* ScAlPAs [No. 160], ε_biax = -1% in the (11-20) plane: r²SCAN frequency of the lowest Γ-point optical mode (negative values denote imaginary frequencies) 32.51 cm⁻¹, mean high-frequency relative permittivity 8.136, static refractive index n(0) averaged over directions 2.852
* PbV2O6 [P-31m]: PBEsol shear modulus (VRH average) 38.76 GPa, isotropic Young's modulus in the Voigt–Reuss–Hill (VRH) scheme 103.6 GPa, elastic stiffness c11 223.7 GPa, elastic stiffness c12 122.4 GPa, elastic stiffness c13 58.31 GPa
* InGa3P4 [Pm], at 3 GPa: r²SCAN atomic volume 20.8 A^3/atom
* 1T-HfS2 [No. 164], 4 GPa: rVV10 atomic volume 20.9 A^3/atom
* CaZn3SeTe3 [R3m]: LDA effective mass of electrons 0.11 m_e
* Sn2Bi2S5 [No. 8]: N12 effective mass of electrons 0.28 m_e
* CdHgZn2Se4 [No. 156], +2.25% [11-20]/[1-100] shear strain: PET-OMAD-S (machine-learned potential) frequency of the lowest Γ-point optical mode (negative values denote imaginary frequencies) 22.42 cm⁻¹
* InGa4AsBi4 [R3m]: PBEsol elastic stiffness c33 80.06 GPa, elastic stiffness c44 17.48 GPa, ν (Hill average) 0.306, isotropic aggregate V_P 3.128 km/s, isotropic aggregate V_S 1.654 km/s, Debye characteristic temperature from elastic data 175.1 K
* Ag2InAlTe4 [No. 82]: HSE06 calculated bandgap energy 1.48 eV
* MgZr3 [No. 25]: PET-OMat-S (machine-learned potential) (remark: without LO-TO splitting) top zone-centre optical mode 242 cm⁻¹
* HfZrSe2Te2 [No. 6]: LDA atomic volume 25.4 A^3/atom
* ZrTiNiSi3 [No. 38]: RPA@r2SCAN formation enthalpy -0.47 eV per atom
* Lu2BiAsO8 [No. 5], under biaxial strain of +2.4% in the (001) plane, other dimensions fixed: PBEsol (remark: doubtful) mean high-frequency relative permittivity 5.464, static refractive index n(0) averaged over directions 2.337
* Rh10NiPt [No. 139]: HSE06 (remark: doubtful) formation enthalpy -0.04 eV per atom
* B7NAs6 [No. 146]: GFN1-xTB (tight binding) atomic volume 11.8 A^3/atom
* Li2GaO2F [No. 164]: PET-OMAD-S (machine-learned potential) elastic stiffness c44 44.84 GPa, ν (Hill average) 0.245, isotropic aggregate V_P 6.736 km/s, isotropic aggregate V_S 3.915 km/s, Debye characteristic temperature from elastic data 629.9 K
* MgZn3Se2Te2 [No. 8]: LDA direction-averaged hole mass m_h (harmonic mean) 0.251 m_e
* Re5Ga [No. 65]: LDA (remark: doubtful: it includes the strain energy of another functional's geometry) formation enthalpy 0.16 eV per atom
* ScCuSn [No. 186], using the ScPtSn cell parameters: WC calculated bandgap energy 0.00 eV
* CuHfN2 [No. 156]: LDA formation enthalpy -0.93 eV per atom
* L10 VPt, [001] axis strained uniaxially by -1%: optB88-vdW electronic density of states near the Fermi level (within about 0.2 eV) 0.745 states/eV per atom, avg. Fermi velocity v_F 4.316 10⁵ m/s, energy difference ΔE with respect to the unstrained lattice 1.640 meV atom⁻¹, uniaxial stress σ (positive in tension) -3.370 GPa
* Ga2SiS [I-42d]: PBEsol shear modulus (VRH average) 35.57 GPa, isotropic Young's modulus in the Voigt–Reuss–Hill (VRH) scheme 91.03 GPa, elastic stiffness c11 98.93 GPa, elastic stiffness c12 56.47 GPa, elastic stiffness c13 51.22 GPa
* two-layer pseudowollastonite (CaSiO3) [C2/c], -1% biaxial strain in the (001) plane: HSE06 calculated E_g (direct) 6.523 eV
* Cd4Zn3S6Se [R3m], at 1 GPa: HSE06 ΔV/V -1.548 %
* BeCd4SSe4 [No. 44]: HSE06 calculated E_g (direct) 1.789 eV
* NbMo5PtAl [No. 25]: r2SCAN+SOC calculated bandgap energy 0.00 eV
* MgZn3SeTe3 [No. 160]: LDA direction-averaged hole mass m_h (harmonic mean) 0.226 m_e
* YCo2Ag [No. 123]: LDA calculated bandgap energy 0.00 eV
* Ag2Bi2O2SSe [No. 99]: r2SCAN+D3(BJ) (remark: without LO-TO splitting) top zone-centre optical mode 435 cm⁻¹
* Sr3Ti2ZrO9 [P-3m1]: rigid-ion Morse (force field) shear modulus (VRH average) 92.40 GPa, isotropic Young's modulus in the Voigt–Reuss–Hill (VRH) scheme 234.7 GPa, elastic stiffness c11 297.7 GPa, elastic stiffness c12 110.1 GPa, elastic stiffness c13 102.3 GPa, elastic stiffness c33 307.2 GPa
* BaCaMo4O8 [No. 38], [001] axis strained uniaxially by +2.4%: MS-B86bl electronic density of states near the Fermi level (within about 0.4 eV) 0.306 states/eV per atom
* HfIr2Cu [No. 123]: LDA atomic volume 14.3 A^3/atom